{"formula": "Cu2 Hg1 S2 Se2 Si1", "sg": "No. 5", "xc": "DFT-HSE06", "calculated minimum direct band gap [eV]": 1.21, "calculated band gap with SOC [eV]": 1.20}
{"formula": "Mn1 Ni6 O8 (0 1 1)", "sg": "No. 65", "xc": "r2SCAN+U", "surface energy per unit area [J/m2]": 1.22}
{"formula": "α-MoO3", "sg": "Pnma", "case": "element: O", "xc": "r2SCAN+U", "formation energy of a surface O vacancy [eV]": 2.64}
{"formula": "Pr2Sn3Bi", "sg": "Cmmm", "xc": "RPBE", "remark": "−1.14 eV on another face", "RPBE adsorption energy of O [eV]": -0.56}
{"formula": "Ni1 Se4 V2", "sg": "No. 164", "xc": "r2SCAN+rVV10", "ΔE_f [eV atom⁻¹]": -0.66}
{"formula": "B20 CoSi", "sg": "P213", "xc": "r2SCANh", "total magnetic moment per atom [μ_B/atom]": 0.00}
{"formula": "Ba2 Nb1 S4", "sg": "No. 139", "xc": "DFT-r2SCAN", "V/N [Å³/atom]": 26.3}
{"formula": "Al3 As2 Cu1 Se2", "sg": "No. 115", "xc": "DFT-r2SCAN", "bulk modulus B_0 [GPa]": 74}
{"formula": "TaNbO4", "sg": "C2/c", "xc": "DFT-HSE06", "V/N [Å³/atom]": 11.5}
{"formula": "Be2 Mg1 Se3 (1 0 0)", "sg": "No. 36", "xc": "the study of adsorption in HSE06 (starting from r2SCAN+rVV10's structures)", "E_ads(O) from HSE06 [eV]": 1.12, "E_ads(S) from HSE06 [eV]": 0.84, "oxygen adsorption energy minus sulfur adsorption energy with the HSE06 hybrid functional [eV]": 0.28}
{"formula": "Ge1 Ho1 Na1 O4 (1 0 1)", "sg": "No. 62", "xc": "DFT-r2SCAN", "surface energy per unit area [J/m2]": 1.08}
{"formula": "Cu4Ag", "sg": "I4/m", "case": "(310) surface", "xc": "DFT-r2SCAN", "surface energy per unit area [J/m2]": 1.47}
{"formula": "hexagonal elpasolite Cs2NaAlF6 (01-12)", "sg": "No. 166", "xc": "DFT-r2SCAN", "valence band maximum below the vacuum level [eV]": 6.69}
{"formula": "Co1 Nb2 O6", "sg": "No. 136", "xc": "DFT-HSE06", "calculated VBM–CBM gap [eV]": 3.22}
{"formula": "Cu2 Sn1 Zr1", "sg": "No. 225", "xc": "DFT-r2SCAN", "V/N [Å³/atom]": 16.4}
{"formula": "Cs6 K7 (21-30)", "sg": "No. 194", "xc": "r2SCAN+rVV10", "surface energy per unit area [J/m2]": 0.13}
{"formula": "ordered Zr0.375Ti0.625N", "sg": "No. 166", "xc": "DFT-r2SCAN", "ΔE_f [eV atom⁻¹]": -1.89}
{"formula": "BiSbO4", "sg": "P21/c", "xc": "DFT-r2SCAN", "calculated minimum direct band gap [eV]": 2.58}
{"formula": "Ba1 Ga3 Pt2", "sg": "No. 63", "case": "neutral vacancy on the Ga sublattice", "xc": "DFT-r2SCAN", "M_tot(with vacancy) − M_tot(pristine) [Bohr magnetons]": 0.00}
{"formula": "B2 TiRu (1 1 0)", "sg": "No. 221", "case": "slab: large", "xc": "DFT-r2SCAN", "H adsorption energy (r2SCAN) [eV]": -1.06, "E_ads of OH (r2SCAN) [eV]": -2.125, "ΔE(H*) − ΔE(OH*) computed with r2SCAN [eV]": 1.07}
{"formula": "O5 Ti4", "sg": "No. 87", "xc": "DFT-PBEsol", "shear modulus of elasticity [GPa]": 92, "Young's modulus [GPa]": 242}
{"formula": "Cd1 Sb2", "sg": "No. 98", "case": "interstitial Zn", "xc": "a hydrogen-like model (on r2SCAN+rVV10's band mass)", "remark": "a hydrogen-like estimate", "donor level below the CBM [eV]": 0.00, "deepest defect level measured from the nearest band edge [eV]": 0.02}
{"formula": "Fe1 Ga8 O28 Si7", "sg": "No. 1", "xc": "DFT-r2SCAN", "calculated density [g/cm^3]": 4.27, "decomposition energy (negative if stable) [meV atom⁻¹]": 59, "cohesive energy [eV atom⁻¹]": 5.60}
{"formula": "HgZn3S4", "sg": "Pmn21", "xc": "DFT-r2SCAN", "bulk modulus B_0 [GPa]": 73}